At the rev-vdW-DF2 level, the reaction Ir(CH2CHCHCH2)(Cp)* → Ir(Cp)* + CH2CHCHCH2* on Ir(211) precovered with 7.7 CO per nm² (slab area 1.82 × 10⁻¹⁴ cm² per cell) (remark: this method missed its lab check on clean surfaces' barriers; the saddle has no imaginary mode on a rigid slab) shows an activation barrier relative to the adsorbed reactant of 0.31 eV, a transition-state level on the energy profile, with the gas-phase reactant as zero of -2.57 eV and a ΔETS relative to the clean surface (gas-phase reference for both) of 1.73 eV. According to optB88-vdW//rev-vdW-DF2, the reaction Al(CH3CH(CH2)CH3)I* → AlI* + CH3CH(CH2)CH3* on Al/Cu-terminated θ-CuAl2(101) (remark: the same calculation in rev-vdW-DF2 missed its lab check) has an activation barrier relative to the adsorbed reactant of 0.90 eV.